Computed values

Q: What does r²SCAN give for Hf4MoC3N2 [R-3m]?
A: The 5d-projected electron count per Hf site in the occupied bands is 2.5, the mean energy of the filled hafnium 5d states measured from the Fermi level is -4.60 eV, the 4d-projected electron count per Mo site in the occupied bands is 4.6, the mean energy of the filled molybdenum 4d states measured from the Fermi level is -4.04 eV, the 2p-projected electron count per C site in the occupied bands is 3.3 and the mean energy of the filled carbon 2p states measured from the Fermi level is -4.35 eV.

Task: estimate the r2SCAN+rVV10 result for C17H13N3O [P-1].
Answer: 2p-projected electron count per C site in the occupied bands 2.7, band center ε_2p − E_VBM of occupied C states -5.49 eV, 1s-projected electron count per H site in the occupied bands 0.7, band center ε_1s − E_VBM of occupied H states -6.77 eV, 2p-projected electron count per O site in the occupied bands 4.1 and band center ε_2p − E_VBM of occupied O states -5.35 eV